DFT results

Mg$_{3}$Ir$_{2}$Ga [Fd$\bar{3}$m, no. 227] | r2SCAN | mean Bader atomic volume of magnesium 6.7 Å3 | mean Bader atomic volume of iridium 34.1 Å3 | mean Bader atomic volume of gallium 12.5 Å3
Tl3La2DyTe6 [C2/m] | r2SCAN+rVV10 | electron DOS mass m$_{de}$ 2.8 mₑ | effective conduction band density of states (300 K) 1.2e+20 per cm³ | energy distance from the lowest conduction band to the next 0.16 eV | hole eff. mass 0.27 mₑ | effective hole mass for density of states calculations 0.26 mₑ | effective density of states at the valence band edge at 300 K 3.4e+18 per cm³
VCrNiPt [Pmmm] | r2SCAN | worst-axis resistivity scaling figure of merit ρ$_{0}$ × λ 13.2 ×10⁻¹⁶ Ω m² | transport spin polarization -19 %
Cs$_{2}$CeAc$_{2}$S$_{6}$ [C2/m, no. 12] | r2SCAN+rVV10 | mean Bader atomic volume of cesium 39.4 Å3 | mean Bader atomic volume of cerium 18.8 Å3 | mean Bader atomic volume of actinium 25.4 Å3 | mean Bader atomic volume of sulfur 36.5 Å3